{"formula": "Si (elemental silicon)", "case": "substitutional Mo, charge -1, spin 1/2, about D2d symmetry, nucleus: Si with 4 Si at 2.35 to 2.36 Å, 3.87 Å from the atom with the most spin, mean of 4 alike", "xc": "PBEsol on HSE06 geometries", "remark": "the isotropic part lacks core polarization", "Si-29 contact hyperfine constant [MHz]": -41.9, "²⁹Si dipolar hyperfine coupling T (A∥ = a_iso + 2T) [MHz]": -2.28}